Calculated properties

Within r²SCAN+rVV10//rev-vdW-DF2, an adlayer of NH2 on Al/Sc-terminated Al3Sc(111) (1.16 nm² cell) (remark: not checked against measurements; the surface itself rearranges; at best metastable in rev-vdW-DF2) is found to have an E_form per adsorbate (mean, 13.8 nm⁻², reference states NH3(g), H2(g)) of -0.33 eV.
Within rev-vdW-DF2, a layer of adsorbed CH3C(NCH3)2 on the Co/Si-terminated CoSi(100) slab (1.56 nm² cell, Me-amd: N,N'-dimethylacetamidinate) (remark: not checked against measurements; at best metastable in rev-vdW-DF2; a forced packing, past saturation) is found to have a ΔEf per adsorbate at θ = 4.5 nm⁻² (ref. CH4(g), NH3(g), H2(g)) of 3.72 eV.
Si-terminated NiSi2(111) with an adlayer of CH2CHCH2 (1.15 nm² cell) was studied in RPBE//rev-vdW-DF2 (remark: not checked against measurements; the surface itself rearranges), where its E_form per adsorbate (mean, 2.6 nm⁻², reference states CH4(g), H2(g)) equals 3.38 eV, its E_form per adsorbate (mean, 3.5 nm⁻², reference states CH4(g), H2(g)) equals 3.46 eV, its E_form per adsorbate (mean, 4.3 nm⁻², reference states CH4(g), H2(g)) equals 3.55 eV and its E_form per adsorbate (mean, 5.2 nm⁻², reference states CH4(g), H2(g)) equals 3.64 eV.
an ethylcyclopentadienyl adlayer on the mixed Al/Ni-terminated NiAl(110) surface (1.64 nm² cell) was studied in RPBE//rev-vdW-DF2 (remark: not checked against measurements; lies above a mixture of thinner and denser layers in rev-vdW-DF2), where its E_form per adsorbate (mean, 3.0 nm⁻², reference states CH4(g), H2(g)) equals 9.17 eV.